First-principles data

monoclinic P21/c HfO2 co-doped with Mg (3.12%) and W (3.12%) on the cation sublattice, fully relaxed, single Hf30MgWO64 SQS by r2SCAN+rVV10 (remark: not checked against measurements) → bulk modulus (Voigt–Reuss–Hill average) 185 GPa, Hill average of the shear modulus, μ_H 101 GPa
Pca2_1 Hf0.5Zr0.5O2:(Al,Gd) with 3.12% Al and 3.12% Gd on the cation sublattice and 1.56% charge-compensating V_O on the O sublattice, fully relaxed, single Hf15Zr15AlGdO63 SQS by r2SCAN+rVV10 (remark: not checked against measurements) → bulk modulus (Voigt–Reuss–Hill average) 207 GPa, Hill average of the shear modulus, μ_H 103 GPa
Pca2_1 ZrO2:Mg with 3.12% Mg on the cation sublattice and 1.56% compensating plus 1.56% uncompensated V_O on the O sublattice, fully relaxed, single Zr31MgO62 SQS by r2SCAN meta-GGA (remark: not checked against measurements) → bulk modulus (Voigt–Reuss–Hill average) 196 GPa, Hill average of the shear modulus, μ_H 97 GPa
tetragonal (P42/nmc) Hf0.5Zr0.5O2 with Al on 9.38% of the cation sites and V on 9.38% of the cation sites, stress-free, one quasi-random Hf13Zr13Al3V3O64 cell by r2SCAN+rVV10 (remark: not checked against measurements; the tetragonal cell is distorted, and is tetragonal only on average) → bulk modulus (Voigt–Reuss–Hill average) 166 GPa, Hill average of the shear modulus, μ_H 65 GPa
polar orthorhombic (Pca21) HfO2 with Mg on 6.25% of the cation sites and W on 6.25% of the cation sites, stress-free, one quasi-random Hf28Mg2W2O64 cell by DFT-LDA (remark: not checked against measurements) → bulk modulus (Voigt–Reuss–Hill average) 221 GPa, Hill average of the shear modulus, μ_H 112 GPa
cation–anion codoped Pca2₁ Hf0.5Zr0.5O2 (Y on 3.12% of cation sites, F on 1.56% of anion sites), fully relaxed, single Zr16Hf15YO63F SQS by HSE06 hybrid DFT (remark: not checked against measurements) → bulk modulus (Voigt–Reuss–Hill average) 212 GPa, Hill average of the shear modulus, μ_H 111 GPa
ZrO2 (polar orthorhombic, No. 29) doped with La and V on 3.12% and 3.12% of the cation sites respectively, fully relaxed, single Zr30LaVO64 SQS by DFT-LDA (remark: not checked against measurements) → bulk modulus (Voigt–Reuss–Hill average) 199 GPa, Hill average of the shear modulus, μ_H 98 GPa
polar orthorhombic (Pca21) ZrO2 with Sc on 6.25% of the cation sites and Cl on 3.12% of the anion sites, stress-free, one quasi-random Zr30Sc2O62Cl2 cell by r2SCAN+rVV10 (remark: not checked against measurements) → bulk modulus (Voigt–Reuss–Hill average) 195 GPa, Hill average of the shear modulus, μ_H 102 GPa
polar orthorhombic (Pca21) Hf0.5Zr0.5O2 with Mg on 3.12% of the cation sites and Ta on 6.25% of the cation sites, stress-free, one quasi-random Zr15Hf14Ta2MgO64 cell by DFT (PBEsol) (remark: not checked against measurements) → bulk modulus (Voigt–Reuss–Hill average) 208 GPa, Hill average of the shear modulus, μ_H 106 GPa
polar orthorhombic (Pca21) Hf0.25Zr0.75O2 with Y on 6.25% of the cation sites and compensating vacancies on 1.56% of the O sites, stress-free, one quasi-random Zr23Hf7Y2O63 cell by r2SCAN meta-GGA (remark: not checked against measurements) → bulk modulus (Voigt–Reuss–Hill average) 203 GPa, Hill average of the shear modulus, μ_H 100 GPa
polar orthorhombic (Pca21) ZrO2 with Al on 6.25% of the cation sites and Cl on 3.12% of the anion sites, stress-free, one quasi-random Zr30Al2O62Cl2 cell by r2SCAN+rVV10 (remark: not checked against measurements; uncertain, as one strain is very soft) → bulk modulus (Voigt–Reuss–Hill average) 179 GPa, Hill average of the shear modulus, μ_H 92 GPa
m-ZrO2 (P21/c) with 3.12% N and 3.12% Cl on the anion sublattice, fully relaxed Zr32O60N2Cl2 supercell by r2SCAN+rVV10 (remark: not checked against measurements) → bulk modulus (Voigt–Reuss–Hill average) 162 GPa, Hill average of the shear modulus, μ_H 91 GPa
Mg-doped m-Hf0.75Zr0.25O2 (P21/c), 6.25 cat% Mg, with 3.12% compensating O vacancies, fully relaxed, single Hf23Zr7Mg2O62 SQS by r2SCAN+rVV10 (remark: not checked against measurements) → bulk modulus (Voigt–Reuss–Hill average) 207 GPa, Hill average of the shear modulus, μ_H 96 GPa